Calculated properties

## ZrTiSi₂Se₂ [P4mm]
SOGGA results
remark: without LO-TO splitting
highest optical phonon frequency at Γ: 373 1/cm

## ScZrP₂ [R-3m]
r2SCAN results
remark: without LO-TO splitting
highest optical phonon frequency at Γ: 357 1/cm

## Fe2Ru2Pt4Ni5 [Cm]
PET-OMat-S (machine-learned potential) results
average volume per atom: 13.1 Å3/atom

## SiH3BrClF [Pnma]
r2SCAN+D3(BJ) results
formation energy: -0.63 eV per atom

## VNi₃Si₂ [P-6m2]
r2SCAN results
average volume per atom: 11.5 Å3/atom

## CH₃Br [P2₁/c]
HSE06+D3(BJ) results
calculated band gap Eg: 5.63 eV

## C28H22O2S4 [P21/c], at 4 GPa
DD-r2SCANH results
calculated min. direct gap: 2.063 eV

## CrTa₂CN₂ [I4/mmm]
PET-OMat-S (machine-learned potential) results
formation energy: -0.64 eV per atom